Calculated properties

Pd2AuGa8 intermetallic in C2/m by r2SCAN → mean Bader charge (Pd) -0.82 e, mean Bader charge (Au) -0.89 e, mean Bader charge (Ga) 0.32 e
SrCa2MgBr8 in P2/m by r2SCAN+rVV10 → mean Bader charge (Sr) 1.60 e, mean Bader charge (Ca) 1.57 e, mean Bader charge (Mg) 1.72 e, mean Bader charge (Br) -0.81 e
francium palladium fluoride Fr3PdF5 in P4/mbm by r2SCAN → mean Bader charge (Fr) 0.93 e, mean Bader charge (Pd) 1.03 e, mean Bader charge (F) -0.76 e
SrCrTeO6 in P-31c by r2SCAN → mean Bader charge (Sr) 1.72 e, mean Bader charge (Cr) 2.07 e, mean Bader charge (Te) 3.40 e, mean Bader charge (O) -1.20 e
PdPtAg2 intermetallic in P6_3/mmc by r2SCAN → mean Bader charge (Pd) -0.12 e, mean Bader charge (Pt) -0.23 e, mean Bader charge (Ag) 0.18 e
magnesium cadmium sulfide MgCdS2 in P1 by r2SCAN → mean Bader charge (Mg) 1.68 e, mean Bader charge (Cd) 0.94 e, mean Bader charge (S) -1.31 e
Cs5Au4At in I4/m by r2SCAN → mean Bader charge (Cs) 0.79 e, mean Bader charge (Au) -0.80 e, mean Bader charge (At) -0.78 e
Mo6RuGa in Pm-3 by r2SCAN → mean Bader charge (Mo) 0.20 e, mean Bader charge (Ru) -0.94 e, mean Bader charge (Ga) -0.28 e
lanthanum nickel silicide LaNi9Si4 in I4/mcm by r2SCAN → mean Bader charge (La) 1.61 e, mean Bader charge (Ni) -0.30 e, mean Bader charge (Si) 0.28 e
Ca4IrZn in C2/c by r2SCAN → mean Bader charge (Ca) 1.17 e, mean Bader charge (Ir) -2.44 e, mean Bader charge (Zn) -2.25 e
FeIrAl2 intermetallic in Fm-3m by r2SCAN → mean Bader charge (Fe) -0.75 e, mean Bader charge (Ir) -3.54 e, mean Bader charge (Al) 2.15 e
lutetium iridium silicide Lu2Ir3Si5 in Ibam by r2SCAN → mean Bader charge (Lu) 1.76 e, mean Bader charge (Ir) -2.28 e, mean Bader charge (Si) 0.66 e
pyrochlore lanthanum stannate by r2SCAN → mean Bader charge (La) 2.17 e, mean Bader charge (Sn) 2.57 e, mean Bader charge (O) -1.35 e
Tl3ScPu2Se6 in C2/m by r2SCAN+rVV10 → mean Bader charge (Tl) 0.56 e, mean Bader charge (Sc) 1.80 e, mean Bader charge (Pu) 1.71 e, mean Bader charge (Se) -1.15 e
LaRhIrAl5 intermetallic in Imm2 by r2SCAN → mean Bader charge (La) 1.53 e, mean Bader charge (Rh) -4.04 e, mean Bader charge (Ir) -4.58 e, mean Bader charge (Al) 1.42 e
barium antimonide Ba5Sb9 in Fdd2 by r2SCAN+rVV10 → mean Bader charge (Ba) 1.31 e, mean Bader charge (Sb) -0.73 e
yttrium zirconium silicide Y4ZrSi3 in P-31m by r2SCAN → mean Bader charge (Y) 1.44 e, mean Bader charge (Zr) 1.18 e, mean Bader charge (Si) -2.16 e
thallium lanthanum bismuth selenide Tl2LaBiSe4 in P2/m by r2SCAN+rVV10 → mean Bader charge (Tl) 0.56 e, mean Bader charge (La) 1.82 e, mean Bader charge (Bi) 1.16 e, mean Bader charge (Se) -1.02 e
Ba6Ru2ON6 in R-3 by r2SCAN → mean Bader charge (Ba) 1.37 e, mean Bader charge (Ru) 0.79 e, mean Bader charge (O) -1.44 e, mean Bader charge (N) -1.38 e
zirconium iron germanide ZrFeGe2 in Pbam by r2SCAN → mean Bader charge (Zr) 1.45 e, mean Bader charge (Fe) 0.09 e, mean Bader charge (Ge) -0.77 e
Cs4MnSbCl12 in P4/mmm by r2SCAN+U+rVV10 → mean Bader charge (Cs) 0.87 e, mean Bader charge (Mn) 1.61 e, mean Bader charge (Sb) 2.32 e, mean Bader charge (Cl) -0.62 e
SrTeO3 (strontium tellurite) in P2_1/c by r2SCAN → mean Bader charge (Sr) 1.66 e, mean Bader charge (Te) 2.25 e, mean Bader charge (O) -1.30 e
tantalum vanadium silicide TaVSi in P4/nmm by r2SCAN → mean Bader charge (Ta) 0.91 e, mean Bader charge (V) 0.63 e, mean Bader charge (Si) -1.54 e
calcium manganese niobium oxide Ca2MnNbO6 in P2_1/m by r2SCAN+U → mean Bader charge (Ca) 1.60 e, mean Bader charge (Mn) 1.84 e, mean Bader charge (Nb) 2.84 e, mean Bader charge (O) -1.31 e